First-principles data

r2SCAN+U+rVV10 gives NaTlMnBr6 [P312] an average electron effective mass of 0.28 m₀.
DFT (r2SCAN) predicts that CeN [Fm-3m] has a B/G of 1.54, a longitudinal wave velocity of 5.41 km/s, a S-wave velocity VS of 3.19 km/s, an average acoustic velocity of 3.54 km/s, a θD of 415 K and a κL,min of 1.0 W/m-K.
r2SCAN+U predicts that cubic TlHg2UCl6 [Fm-3m, cubic] has an absolute local spin moment on U including SOC of 1.04 Bohr magnetons.
r2SCAN+U gives spinel cadmium chromite a shear modulus of 59.7 GPa, an E of 162 GPa, a ν of 0.35, a calculated density of 5.81 g/cm3, a bulk modulus (K) of 186 GPa and a universal anisotropy index A^U of 0.87. As measured, it has a density of 5.79 g/cm³ (cubic, 290 K).
r2SCAN shifted to the HSE06 gap predicts that trigonal Sr2CaO3 [P-3m1, trigonal] has a direct absorption onset at α = 1 μm⁻¹ of 5.07 eV, a theoretical offset of the absorption onset above the band gap of 0.20 eV, a direct absorption onset at α = 10 μm⁻¹ of 5.31 eV, a direct contribution to the absorption coefficient at 589 nm of 0.00 per μm and a limiting efficiency of a 0.5-micrometre-thick solar cell based on the direct absorption spectrum of 0.0 %.
r2SCAN+rVV10 shifted to the HSE06 gap gives monoclinic C6H10O5 [C2, monoclinic] a direct absorption onset at α = 1 μm⁻¹ of 6.10 eV, a theoretical offset of the absorption onset above the band gap of 0.10 eV, a direct absorption onset at α = 10 μm⁻¹ of 6.96 eV, a direct contribution to the absorption coefficient at 589 nm of 0.00 per μm and a limiting efficiency of a 0.5-micrometre-thick solar cell based on the direct absorption spectrum of 0.0 %.
DFT (r2SCAN) predicts that monoclinic Cd2(SO4)(OH)2 [C2/c, monoclinic] has a distance to the convex hull of 0.0 meV/atom, a cohesion energy of 3.83 eV per atom and a calculated density of 4.52 g/cm3. Experimentally, it has a density of 4.56 g/cm³ (β).
DFT (r2SCAN) predicts that monoclinic La6ScIn5 [P2/m, monoclinic] has a shear modulus of 20.2 GPa, an E of 52.6 GPa, a ν of 0.30, a calculated density of 6.58 g/cm3, a bulk modulus (K) of 42.2 GPa and a universal anisotropy index A^U of 1.5.
DFT (r2SCAN) gives cubic LiBa2Pb6 [Fm-3m, cubic] a Ba 5p orbital occupancy per atom of 5.9, a barium 5p band centre (filled states only, Fermi level at zero) of -14.14 eV, a Pb 6s orbital occupancy per atom of 1.7, a lead 6s band centre (filled states only, Fermi level at zero) of -8.48 eV, a Pb 6p orbital occupancy per atom of 2.8 and a lead 6p band centre (filled states only, Fermi level at zero) of -2.13 eV.
hybrid DFT (HSE06) predicts that NaCe5Te8 [I-4] has a theoretical minimum vertical gap between the valence and conduction bands of 1.70 eV.
DFT (r2SCAN) gives orthorhombic NiPt [Pmc21, orthorhombic] an absolute local spin moment on Ni including SOC of 0.97 Bohr magnetons, an absolute local spin moment on Pt including SOC of 0.33 Bohr magnetons and a total spin moment (SOC included) of 1.22 μB per formula unit.
DFT (r2SCAN) gives Sr3Ru(CN)3 [P63/m] a d ln M/d ln V of 0.26 and a bulk modulus (K) of 62.0 GPa.
DFT (r2SCAN) predicts that tetragonal Ti5Mn4Al [P4/mmm, tetragonal] has an ωp of 3.44 eV, a root mean square (RMS) electron velocity on the Fermi surface of 3.07 ×10⁵ m/s, a λ × ρ0 of 14.2 ×10⁻¹⁶ Ω m², an ωp,min of 2.20 eV, a max. plasma freq. of 3.92 eV and a ρλ product along the best axis of 10.7 ×10⁻¹⁶ Ω m².
DFT (r2SCAN) gives triclinic NaBaP3O9·3H2O [P-1, triclinic] an average electron effective mass of 0.54 m₀.
DFT (r2SCAN) gives orthorhombic ScCr2C2 [Fddd, orthorhombic] a CIELAB lightness L* of 74, an a* (CIELAB colour) of 1, a b* coordinate in CIELAB colour space of 3 and a C* (CIELAB color) of 3.
DFT (r2SCAN) gives monoclinic Ba3Ga4Si2 [C2/m, monoclinic] a V/N of 27.5 A^3/atom.